DFT results

transition-state theory on rev-vdW-DF2//r²SCAN+rVV10 run on bare Ru(0001) surface, bis(cyclopentadienyl)dimethylhafnium adsorbed on a full inhibitor layer of bis(dimethylamino)dimethylsilane (bound by SiMe2(NMe2)2 → SiC6H17N2* + ½ H2; 1.9 per nm²), A = 1.57 nm² per cell (remark: not checked against measurements; with estimated vibrations) finished: log10 of the rate constant of molecular desorption in s⁻¹ (150 °C) = 12.3
transition-state theory on HSE06-D3(BJ)//r²SCAN+rVV10 run on hydroxylated rutile SnO2(110) with terminal and bridging OH at 4.7 and 4.7 per nm² respectively, Mo(CO)6 adsorbed, A = 1.29 nm² per cell (remark: not checked against measurements; sensitive to the slab's thickness) finished: log10 of the rate constant of molecular desorption in s⁻¹ (150 °C) = 11.8, log10 of the rate constant of molecular desorption in s⁻¹ (250 °C) = 12.7
transition-state theory on optB88-vdW//r²SCAN+rVV10 run on bare Mo(110) surface, MoCl5 adsorbed on a full inhibitor layer of pinacolborane (bound by HBpin → BC6H12O2* + ½ H2; 2.6 per nm²), A = 1.54 nm² per cell (remark: not checked against measurements; each molecule is taken to wait as the bound ion; the adsorbed precursor is ionized, so this holds only at about one per cell; with estimated vibrations) finished: log10 of the rate constant of molecular desorption in s⁻¹ (250 °C) = -2.3, log10 of the rate constant of molecular desorption in s⁻¹ (400 °C) = 2.0, log10 of the rate constant of molecular desorption in s⁻¹ (550 °C) = 4.7
transition-state theory on rev-vdW-DF2//r²SCAN+rVV10 run on a-SiO2 with a surface OH coverage of 4.1 per nm², Mo(CO)6 adsorbed on a full inhibitor layer of octylphosphonic acid (bound by OctPO3H2 + OH* → PC8H18O3* + H2O; 4.1 per nm²), less one molecule per cell,, A = 1.45 nm² per cell (remark: not checked against measurements; one patch of a glass that a learned potential made; the reference layer relaxed to a lower form; the slab has a lower form; with estimated vibrations) finished: log10 of the rate constant of molecular desorption in s⁻¹ (150 °C) = 12.6
transition-state theory on r²SCAN+rVV10 run on pristine (100) surface of TiN, MoO2Cl2 adsorbed on a full inhibitor layer of p-toluidine (bound by toluidine → C7H8N* + ½ H2; 5.6 per nm²), less one molecule per cell,, A = 1.78 nm² per cell (remark: not checked against measurements; it binds more strongly between the inhibitors; with estimated vibrations) finished: log10 of the rate constant of molecular desorption in s⁻¹ (250 °C) = 12.2
transition-state theory on r²SCAN+rVV10 run on β-Si3N4(0001) surface terminated with 6.0 Si-H and 6.0 NH groups per nm², tricarbonyl(2,3-dimethylbutadiene)ruthenium adsorbed, A = 1.50 nm² per cell (remark: not checked against measurements) finished: log10 of the rate constant of molecular desorption in s⁻¹ (150 °C) = 11.9
transition-state theory on rev-vdW-DF2//r²SCAN+rVV10 run on model native oxide of Mo: a-MoO3, 4.1 OH nm⁻², tricarbonyl(trimethylenemethane)ruthenium adsorbed on a full inhibitor layer of butylphosphonic acid (bound by BuPO3H2 + OH* → PC4H10O3* + H2O; 3.4 per nm²), less one molecule per cell,, A = 1.46 nm² per cell (remark: not checked against measurements; a structure isn't fully relaxed; one patch of a glass that a learned potential made; the reference layer relaxed to a lower form; with estimated vibrations) finished: log10 of the rate constant of molecular desorption in s⁻¹ (150 °C) = 12.3
transition-state theory on rev-vdW-DF2//r²SCAN+rVV10 run on amorphous TiO2 with 4.1 OH per nm², carrying the product of O-H* + Mo(NMe2)4 → O-Mo(NMe2)3* + HNMe2, H2 adsorbed, 1.46 nm² cell (remark: not checked against measurements; one patch of a glass that a learned potential made; the precursor's own reaction is doubtful) finished: log10 of the rate constant of molecular desorption in s⁻¹ (150 °C) = 12.8, log10 of the rate constant of molecular desorption in s⁻¹ (250 °C) = 12.8, log10 of the rate constant of molecular desorption in s⁻¹ (350 °C) = 12.7, log10 of the rate constant of molecular desorption in s⁻¹ (450 °C) = 12.6
transition-state theory on optB88-vdW//r²SCAN+rVV10 run on Cl/Si0.5Ge0.5(100)-(2×1) (two Cl per dimer, one on each atom), Si3H8 adsorbed, A = 1.22 nm² per cell (remark: not checked against measurements; one random arrangement of the alloy) finished: log10 of the rate constant of molecular desorption in s⁻¹ (150 °C) = 12.0, log10 of the rate constant of molecular desorption in s⁻¹ (250 °C) = 12.8
transition-state theory on r²SCAN+rVV10 run on hydroxylated (0001) face of hexagonal La2O3 at an areal OH density of 10.0 nm⁻², MoCl5 adsorbed on a full inhibitor layer of butanethiol (bound by BuSH + OH* → C4H9S* + H2O; 5.8 per nm²), A = 1.20 nm² per cell (remark: not checked against measurements; the slab has a lower form; the surface has many forms, and lower ones may exist; with estimated vibrations) finished: log10 of the rate constant of molecular desorption in s⁻¹ (250 °C) = 12.8
transition-state theory on HSE06-D3(BJ)//r²SCAN+rVV10 run on amorphous HfO2 with 6.7 OH groups per square nanometer and the Mo(CO)5 adsorbate left when Mo(CO)6 reacts and CO leaves, H2 adsorbed, A = 1.19 nm² per cell (remark: not checked against measurements; one patch of a glass that a learned potential made) finished: log10 of the rate constant of molecular desorption in s⁻¹ (150 °C) = 12.8, log10 of the rate constant of molecular desorption in s⁻¹ (250 °C) = 12.9, log10 of the rate constant of molecular desorption in s⁻¹ (350 °C) = 13.0, log10 of the rate constant of molecular desorption in s⁻¹ (450 °C) = 13.0
transition-state theory on rev-vdW-DF2//r²SCAN+rVV10 run on bare Cu(111) surface, (benzene)(1,3-cyclohexadiene)ruthenium adsorbed on a full inhibitor layer of aniline (bound by aniline → C6H6N* + ½ H2; 5.4 per nm²), less one molecule per cell,, A = 1.48 nm² per cell (remark: not checked against measurements; with estimated vibrations) finished: log10 of the rate constant of molecular desorption in s⁻¹ (150 °C) = 12.2
transition-state theory on rev-vdW-DF2//r²SCAN+rVV10 run on bare Rh(111) surface, bis(ethylcyclopentadienyl)ruthenium adsorbed on a full inhibitor layer of butanethiol (bound by BuSH → C4H9S* + ½ H2; 7.0 per nm²), less one molecule per cell,, A = 0.99 nm² per cell (remark: not checked against measurements; its electronic state is in doubt; r2SCAN+rVV10's magnetism here may be an artefact; the reference layer relaxed to a lower form; with estimated vibrations) finished: log10 of the rate constant of molecular desorption in s⁻¹ (150 °C) = 12.1
transition-state theory on rev-vdW-DF2//r²SCAN+rVV10 run on AlN(0001), with NH2 on three in four of the top Al atoms and NH3 on the rest, carrying the product of N-H* + RuCp2 → N-Ru(C5H5)* + CpH, H2 adsorbed, 1.00 nm² cell (remark: not checked against measurements; the polar slab has an unscreened field; the reference surface relaxed to a lower form) finished: log10 of the rate constant of molecular desorption in s⁻¹ (150 °C) = 12.8, log10 of the rate constant of molecular desorption in s⁻¹ (250 °C) = 12.7, log10 of the rate constant of molecular desorption in s⁻¹ (350 °C) = 12.7, log10 of the rate constant of molecular desorption in s⁻¹ (450 °C) = 12.6
transition-state theory on r²SCAN+rVV10 run on bare Co(0001) surface, tricarbonyl(trimethylenemethane)ruthenium adsorbed on a full inhibitor layer of trimethoxy(propyl)silane (bound by Si(nPr)(OMe)3 → SiC6H15O3* + ½ H2; 1.4 per nm²), A = 1.47 nm² per cell (remark: not checked against measurements; it binds more strongly between the inhibitors; with estimated vibrations) finished: log10 of the rate constant of molecular desorption in s⁻¹ (150 °C) = 12.4
transition-state theory on rev-vdW-DF2//r²SCAN+rVV10 run on distorted bare cubic TaN(100) surface, tetrakis(dimethylamido)hafnium adsorbed on a full inhibitor layer of 3-hexyne (bound by hexyne → C6H9* + ½ H2; 3.2 per nm²), A = 1.54 nm² per cell (remark: not checked against measurements; its electronic state is in doubt; the ideal slab's distortion is peculiar to this cell; with estimated vibrations) finished: log10 of the rate constant of molecular desorption in s⁻¹ (150 °C) = 12.2
transition-state theory on optB88-vdW//r²SCAN+rVV10 run on amorphous Al2O3 with 7.2 OH per nm², carrying the product of O-H* + RuCpEt(CO)2 → O-RuEt(CO)2* + CpH, H2 adsorbed, A = 1.11 nm² per cell (remark: not checked against measurements; one patch of a glass that a learned potential made; the precursor's own reaction is doubtful; the slab has a lower form) finished: log10 of the rate constant of molecular desorption in s⁻¹ (150 °C) = 12.5, log10 of the rate constant of molecular desorption in s⁻¹ (250 °C) = 12.5, log10 of the rate constant of molecular desorption in s⁻¹ (350 °C) = 12.5, log10 of the rate constant of molecular desorption in s⁻¹ (450 °C) = 12.5
transition-state theory on r²SCAN+rVV10 run on bare W(110) surface, bis(ethylcyclopentadienyl)ruthenium adsorbed on a full inhibitor layer of butanethiol (bound by BuSH → C4H9S* + ½ H2; 6.1 per nm²), less one molecule per cell,, A = 1.48 nm² per cell (remark: not checked against measurements; the reference layer relaxed to a lower form; with estimated vibrations) finished: log10 of the rate constant of molecular desorption in s⁻¹ (150 °C) = 12.5
transition-state theory on HSE06-D3(BJ)//r²SCAN+rVV10 run on wurtzite CoO(0001) with 5.7 bridging OH per nm² (a model of native cobalt oxide), bis(dimethylamino)dimethylsilane adsorbed, A = 1.40 nm² per cell (remark: not checked against measurements; includes a rearrangement of the surface) finished: log10 of the rate constant of molecular desorption in s⁻¹ (150 °C) = 11.8
transition-state theory on HSE06-D3(BJ)//r²SCAN+rVV10 run on amorphous WO3 with 4.1 OH per nm² (a model of tungsten's native oxide), carrying the product of Mo(C6H6)2 → Mo(C6H6)* + C6H6, H2 adsorbed, A = 1.46 nm² per cell (remark: not checked against measurements; one patch of a glass that a learned potential made; the precursor's own reaction is doubtful) finished: log10 of the rate constant of molecular desorption in s⁻¹ (150 °C) = 12.9, log10 of the rate constant of molecular desorption in s⁻¹ (250 °C) = 12.9, log10 of the rate constant of molecular desorption in s⁻¹ (350 °C) = 13.0, log10 of the rate constant of molecular desorption in s⁻¹ (450 °C) = 13.0
transition-state theory on ωB97M-V//r²SCAN+rVV10 run on 2×1-reconstructed Ge(100) with both atoms of each dimer terminated by one H apiece, B2H6 adsorbed, A = 1.28 nm² per cell (remark: not checked against measurements) finished: log10 of the rate constant of molecular desorption in s⁻¹ (150 °C) = 12.4, log10 of the rate constant of molecular desorption in s⁻¹ (250 °C) = 12.8, log10 of the rate constant of molecular desorption in s⁻¹ (350 °C) = 13.0, log10 of the rate constant of molecular desorption in s⁻¹ (450 °C) = 13.2
transition-state theory on HSE06-D3(BJ)//r²SCAN+rVV10 run on NH2/H-terminated Si(100)-(2×1) (one of each per dimer, all NH2 on the same side of the dimer row), tricarbonyl(trimethylenemethane)ruthenium adsorbed, A = 1.18 nm² per cell (remark: not checked against measurements) finished: log10 of the rate constant of molecular desorption in s⁻¹ (150 °C) = 11.4, log10 of the rate constant of molecular desorption in s⁻¹ (250 °C) = 12.5